r2SCAN+rVV10 gives mullite-type YMn2O5 a density of 5.38 g/cm³, an energy above competing phases of -58 meV/atom and a cohesive energy of 5.98 eV/atom. r2SCAN meta-GGA gives Sr4V4O11 (space group C2) a density of 4.93 g/cm³, an energy above competing phases of -1 meV/atom and a cohesive energy of 5.97 eV/atom.